DFT results

1. a-In2O3, O atom (bonded to 3 In; 3.48 Å from the defect) at interstitial H (charge -1; as a hydroxyl; nearest metals In at 2.5 Å, In at 2.6 Å, In at 2.8 Å, In at 2.8 Å and In at 3.0 Å): DFT-r2SCAN (remark: such values missed their lab check; a learned potential made the glass; it may ionize in a larger cell; metals trap two of the electrons, and in HSE06 such forms are almost never as stable as charge +1; includes a lasting rearrangement of the glass) ¹⁷O quadrupolar coupling constant C_Q 1.76 MHz, asymmetry parameter of the nuclear quadrupole interaction 0.64
2. amorphous 4:1:1 indium-gallium-zinc oxide, O atom (bonded to 3 In; 3.69 Å from the defect) at an O vacancy with one H 4.1 Å away (charge -1; as H on metal; the missing O was bonded to 3 In and 1 Ga; the metals nearest to the vacant site are In at 1.6 Å, In at 1.7 Å, In at 2.5 Å, In at 3.3 Å and In at 3.4 Å): HSE06 on r2SCAN geometries (remark: such values missed their lab check; a learned potential made the glass; it may ionize in a larger cell; metals trap two of the electrons, and in HSE06 such forms are almost never as stable as charge +1) ¹⁷O quadrupolar coupling constant C_Q 6.12 MHz
3. amorphous In-Ga-Zn oxide (In:Ga:Zn = 5:1:6), O atom (bonded to 1 In and 3 Zn; 2.51 Å from the defect) at an O vacancy with one H 2.5 Å away (charge -1; as H on metal; the missing O was bonded to 2 In and 2 Zn; the metals nearest to the vacant site are In at 1.6 Å, In at 1.9 Å, In at 2.5 Å, Zn at 2.5 Å and Zn at 2.8 Å): LAK on r2SCAN geometries (remark: such values missed their lab check; a learned potential made the glass; it may ionize in a larger cell; metals trap two of the electrons, and in HSE06 such forms are almost never as stable as charge +1; includes a lasting rearrangement of the glass) ¹⁷O quadrupolar coupling constant C_Q 2.17 MHz
4. amorphous 2:3:1 indium-gallium-zinc oxide, O atom (bonded to 2 In and 1 Ga; 2.51 Å from the defect) at interstitial H (charge +1; as a hydroxyl; nearest metals Ga at 2.4 Å, Ga at 2.7 Å, Ga at 2.7 Å, Ga at 3.4 Å and In at 3.5 Å): DFT-r2SCAN (remark: such values missed their lab check; a learned potential made the glass) ¹⁷O quadrupolar coupling constant C_Q 6.42 MHz, asymmetry parameter of the nuclear quadrupole interaction 0.33
5. amorphous ternary oxide containing indium and gallium in a mole ratio of 1 to 5, O atom (bonded to 2 In and 2 Ga; to 1 In and 2 Ga without the defect; 3.03 Å from the defect) at interstitial H (charge -1; as H on metal; nearest metals Ga at 1.5 Å, In at 2.3 Å, Ga at 2.3 Å, Ga at 3.5 Å and Ga at 3.5 Å): HSE06 on r2SCAN geometries (remark: such values missed their lab check; a learned potential made the glass; usually not the lowest form at this charge; includes a lasting rearrangement of the glass) ¹⁷O quadrupolar coupling constant C_Q -4.98 MHz
6. amorphous 10:1:1 indium-gallium-zinc oxide, O atom (bonded to 2 In and 1 Zn; to 3 In and 1 Zn without the defect; 3.02 Å from the defect) at interstitial H (charge -1; as a hydroxyl; nearest metals In at 2.6 Å, In at 2.6 Å, In at 2.7 Å, In at 2.8 Å and In at 3.1 Å): DFT-r2SCAN (remark: such values missed their lab check; a learned potential made the glass; it may ionize in a larger cell; metals trap two of the electrons, and in HSE06 such forms are almost never as stable as charge +1) ¹⁷O quadrupolar coupling constant C_Q 5.34 MHz, asymmetry parameter of the nuclear quadrupole interaction 0.03
7. amorphous ternary oxide containing indium and zinc in a mole ratio of 1 to 1, O atom (bonded to 3 In and 1 Zn at 1.95 to 2.53 Å), no defects, quench #7: HSE06 on r2SCAN geometries (remark: such values missed their lab check; a learned potential made the glass) ¹⁷O quadrupolar coupling constant C_Q -2.35 MHz
8. amorphous In-Ga-Zn oxide (In:Ga:Zn = 2:1:3), O atom (bonded to 2 In and 2 Zn; 3.85 Å from the defect) at an O vacancy (charge 0; the missing O was bonded to 3 In; nearest metals In at 1.9 Å, In at 2.0 Å, In at 2.6 Å, Ga at 2.7 Å and Ga at 3.2 Å): LAK on r2SCAN geometries (remark: such values missed their lab check; a learned potential made the glass) ¹⁷O quadrupolar coupling constant C_Q 1.54 MHz
9. amorphous ternary oxide containing indium and gallium in a mole ratio of 2 to 1, O atom (bonded to 2 In and 1 Ga; 3.79 Å from the defect) at interstitial H (charge +1; as a hydroxyl; nearest metals In at 2.5 Å, In at 2.7 Å, In at 2.7 Å, In at 2.8 Å and In at 2.9 Å): DFT-r2SCAN (remark: such values missed their lab check; a learned potential made the glass) ¹⁷O quadrupolar coupling constant C_Q 5.44 MHz, asymmetry parameter of the nuclear quadrupole interaction 0.68
10. amorphous In-Ga-Zn oxide (In:Ga:Zn = 3:1:1), O atom (bonded to 4 In; 3.91 Å from the defect) at interstitial H (charge -1; as H on metal; nearest metals In at 1.8 Å, In at 2.2 Å, In at 2.8 Å, Ga at 3.6 Å and In at 3.6 Å): HSE06 on r2SCAN geometries (remark: such values missed their lab check; a learned potential made the glass; the structure isn't a minimum in HSE06; usually not the lowest form at this charge; includes a lasting rearrangement of the glass) ¹⁷O quadrupolar coupling constant C_Q 3.47 MHz
11. amorphous 3:2:1 indium-gallium-zinc oxide, O atom (bonded to 1 In, 1 Ga and 1 Zn; 3.02 Å from the defect) at interstitial H (charge +1; as a hydroxyl; nearest metals Ga at 2.4 Å, Ga at 2.6 Å, Ga at 2.6 Å, In at 2.6 Å and In at 2.9 Å): LAK on r2SCAN geometries (remark: such values missed their lab check; a learned potential made the glass) ¹⁷O quadrupolar coupling constant C_Q 6.21 MHz
12. amorphous In-Ga-Zn oxide (In:Ga:Zn = 1:4:1), O atom (bonded to 1 In, 1 Ga and 1 Zn; 3.61 Å from the defect) at interstitial H (charge +1; as a hydroxyl; nearest metals Ga at 2.2 Å, Zn at 2.4 Å, Ga at 2.7 Å, In at 2.8 Å and In at 2.9 Å): LAK on r2SCAN geometries (remark: such values missed their lab check; a learned potential made the glass) ¹⁷O quadrupolar coupling constant C_Q 4.68 MHz
13. low-density a-InGaZnO4 model with ρ = 5.53 g·cm⁻³, O atom (bonded to 1 In, 2 Ga and 1 Zn; 3.95 Å from the defect) at interstitial H (charge +1; as a hydroxyl; nearest metals Zn at 2.4 Å, Ga at 2.7 Å, Zn at 2.8 Å, Ga at 2.8 Å and Zn at 2.9 Å): DFT-r2SCAN (remark: such values missed their lab check; a learned potential made the glass; the sign means little, as η is near 1) ¹⁷O quadrupolar coupling constant C_Q -1.77 MHz, asymmetry parameter of the nuclear quadrupole interaction 0.97
14. amorphous ternary oxide containing gallium and zinc in a mole ratio of 2 to 1, O atom (bonded to 2 Ga and 1 Zn; 3.53 Å from the defect) at interstitial H (charge -1; as a hydroxyl; nearest metals Zn at 2.3 Å, Ga at 2.4 Å, Zn at 2.9 Å, Ga at 2.9 Å and Ga at 3.1 Å): DFT-r2SCAN (remark: such values missed their lab check; a learned potential made the glass; metals trap two of the electrons; includes a lasting rearrangement of the glass) ¹⁷O quadrupolar coupling constant C_Q 5.70 MHz, asymmetry parameter of the nuclear quadrupole interaction 0.71
15. amorphous 1:3:6 indium-gallium-zinc oxide, O atom (bonded to 2 In and 2 Zn; 2.81 Å from the defect) at an O vacancy holding one H (charge +1; as H on metal; the missing O was bonded to 3 In and 1 Zn; nearest metals In at 2.2 Å, In at 2.5 Å, Zn at 2.5 Å, In at 2.5 Å and In at 3.0 Å): HSE06 on r2SCAN geometries (remark: such values missed their lab check; a learned potential made the glass) ¹⁷O quadrupolar coupling constant C_Q 3.92 MHz
16. amorphous 1:1:2 indium-gallium-zinc oxide, O atom (bonded to 2 In and 2 Zn; 2.97 Å from the defect) at an O vacancy holding one H (charge -1; as H on metal; the missing O was bonded to 1 In, 1 Ga and 2 Zn; nearest metals In at 1.7 Å, Zn at 2.1 Å, Zn at 2.2 Å, Ga at 2.6 Å and Ga at 3.5 Å): DFT-r2SCAN (remark: such values missed their lab check; a learned potential made the glass; metals trap two of the electrons, and in HSE06 such forms are almost never as stable as charge +1) ¹⁷O quadrupolar coupling constant C_Q 1.94 MHz, asymmetry parameter of the nuclear quadrupole interaction 0.22
17. amorphous ternary oxide containing gallium and zinc in a mole ratio of 1 to 1, O atom (bonded to 2 Ga and 1 Zn at 1.81 to 1.93 Å), no defects, quench #3: DFT-r2SCAN (remark: such values missed their lab check; a learned potential made the glass) ¹⁷O quadrupolar coupling constant C_Q 5.26 MHz, asymmetry parameter of the nuclear quadrupole interaction 0.57
18. amorphous In-Ga-Zn oxide (In:Ga:Zn = 1:2:1), O atom (bonded to 2 Ga and 2 Zn; to 2 Ga and 1 Zn without the defect; 3.66 Å from the defect) at an O vacancy holding one H (charge -1; as H on metal; the missing O was bonded to 1 In and 2 Ga; nearest metals Ga at 1.7 Å, Ga at 2.1 Å, Ga at 2.5 Å, In at 3.2 Å and In at 3.4 Å): DFT-r2SCAN (remark: such values missed their lab check; a learned potential made the glass; metals trap two of the electrons, and in HSE06 such forms are almost never as stable as charge +1; includes a lasting rearrangement of the glass) ¹⁷O quadrupolar coupling constant C_Q 2.45 MHz, asymmetry parameter of the nuclear quadrupole interaction 0.66
19. amorphous ternary oxide containing indium and gallium in a mole ratio of 3 to 1, O atom (bonded to 1 In and 2 Ga at 1.83 to 2.15 Å), no defects, quench #8: DFT-r2SCAN (remark: such values missed their lab check; a learned potential made the glass) ¹⁷O quadrupolar coupling constant C_Q 4.89 MHz, asymmetry parameter of the nuclear quadrupole interaction 0.17
20. amorphous 2:1:2 indium-gallium-zinc oxide, O atom (bonded to 1 In and 2 Zn; 3.78 Å from the defect) at an O vacancy holding one H (charge -1; as H on metal; the missing O was bonded to 1 In, 1 Ga and 1 Zn; nearest metals Ga at 1.8 Å, Zn at 1.9 Å, Zn at 2.5 Å, In at 2.7 Å and Ga at 3.6 Å): LAK on r2SCAN geometries (remark: such values missed their lab check; a learned potential made the glass; it may ionize in a larger cell; metals trap two of the electrons, and in HSE06 such forms are almost never as stable as charge +1) ¹⁷O quadrupolar coupling constant C_Q 5.15 MHz
21. amorphous ternary oxide containing gallium and zinc in a mole ratio of 1 to 5, O atom (bonded to 4 Zn at 1.96 to 2.03 Å) (the highest in coupling of 3 such), no defects, quench #7: HSE06 on r2SCAN geometries (remark: such values missed their lab check; a learned potential made the glass) ¹⁷O quadrupolar coupling constant C_Q -2.39 MHz
22. amorphous ternary oxide containing indium and gallium in a mole ratio of 1 to 1, O atom (bonded to 3 In and 1 Ga; 3.72 Å from the defect) at interstitial H (charge -1; as a hydroxyl; nearest metals Ga at 2.3 Å, Ga at 2.6 Å, In at 2.6 Å, In at 2.9 Å and Ga at 3.1 Å): DFT-r2SCAN (remark: such values missed their lab check; a learned potential made the glass; metals trap two of the electrons, and in HSE06 such forms are almost never as stable as charge +1; includes a lasting rearrangement of the glass) ¹⁷O quadrupolar coupling constant C_Q 2.15 MHz, asymmetry parameter of the nuclear quadrupole interaction 0.79
23. amorphous ternary oxide containing gallium and zinc in a mole ratio of 5 to 1, O atom (bonded to 2 Ga and 1 Zn; 3.76 Å from the defect) at interstitial H (charge +1; as a hydroxyl; nearest metals Ga at 2.5 Å, Ga at 2.5 Å, Ga at 2.8 Å, Zn at 3.1 Å and Zn at 3.3 Å): LAK on r2SCAN geometries (remark: such values missed their lab check; a learned potential made the glass) ¹⁷O quadrupolar coupling constant C_Q 6.56 MHz
24. amorphous In-Zn oxide (In:Zn = 1:5), O atom (bonded to 4 Zn; 3.32 Å from the defect) at an O vacancy with one H 2.6 Å away (charge +1; as H on metal; the missing O was bonded to 1 In and 3 Zn; the metals nearest to the vacant site are Zn at 2.4 Å, Zn at 2.6 Å, Zn at 2.7 Å, In at 2.9 Å and Zn at 3.1 Å): LAK on r2SCAN geometries (remark: such values missed their lab check; a learned potential made the glass; includes a lasting rearrangement of the glass) ¹⁷O quadrupolar coupling constant C_Q 2.50 MHz